Calculated properties

1. InGaO3 in R-3, (0001) surface, 19.1 Å film: HSE06@PBE electron affinity χ 4.5 eV
2. LiGaSe2, (11-20) film, about 8 Å thick (on the ordered crystal's own axes), with Te for the outermost Se: r²SCAN+D4 theoretical Eg 1.6 eV